According to r²SCAN with half a core hole, an O atom (of a hydroxyl; neighbours Zn at 2.03 Å (which has 4 O), Zn at 2.09 Å (4 O), In at 2.15 Å (5 O); H at 0.980 Å; 0.98 Å from the defect) at interstitial H (charge +1; as a hydroxyl; nearest metals Zn at 2.4 Å, In at 2.5 Å, Zn at 2.8 Å, Zn at 2.9 Å and Ga at 3.2 Å) in amorphous InGaZnO4 of low density (4.75 g/cm³) (1 eV broadening, energy scale calibrated to ZnO's measured peak) (remark: such values missed their lab check; a learned potential made the glass; includes a lasting rearrangement of the glass) has a photon energy at which the O K-edge absorption cross section first reaches 0.25 Mb of 533.80 eV, an O K-edge XAS centroid (528–548 eV) of 540.33 eV, an O K-edge XANES peak energy (peak 1 of 2) of 536.2 eV and an energy position of oxygen K-edge XANES peak 2 of 2 of 539.4 eV.